DFT results

| formula | case | theory | remark | ⁶⁷Zn quadrupolar coupling constant C_Q [MHz] |
|---|---|---|---|---|
| amorphous InGaZnO4 of low density (5.24 g/cm³) | Zn atom (bonded to 4 O; 3.59 Å from the defect) at an O vacancy holding one H (charge +1; as H on metal; the missing O was bonded to 1 In, 1 Ga and 1 Zn; nearest metals In at 2.1 Å, Zn at 2.4 Å, Ga at 3.3 Å, In at 3.5 Å and Zn at 3.7 Å) | LAK on r2SCAN geometries | such values missed their lab check; a learned potential made the glass; includes a lasting rearrangement of the glass | -31.3 |